Simulation summary

| Formula | Symmetry | System | Theory | Remark | Calculated bandgap energy [eV] |
|---|---|---|---|---|---|
| monoclinic Mn2MgCl6 | C2/m | - | HISS | not the ground state | 5.7 |
| orthorhombic SnCu2Sc2 | Cmmm | - | r²SCAN+SOC | - | 0.0 |
| monoclinic SnGe3P4 | C2/m | - | HSE06+D3(BJ) | - | 0.2 |
| monoclinic HgZn2Cd3O6 | C2/m | - | HSE06 | - | 0.5 |
| MoWTeS2Se | - | two-dimensional structure | r2SCAN | - | 1.4 |
| SrYGa4 | I-4m2 | - | mBEEF | - | 0.0 |
| rhombohedral Mo2VC2(11-20) surface | R-3m | d_slab = 8.9 Å | r2SCAN | - | 0.0 |
| tetragonal CuRh2Mo | I4/mmm | - | HSE06 | - | 0.0 |